DFT results

Formula  Space group  System  Theory  Substitution energy [eV]
Sb2AsS2  C2/m  point defect Bi_As, 1 out of 6  r²SCAN+D3(BJ)  0.3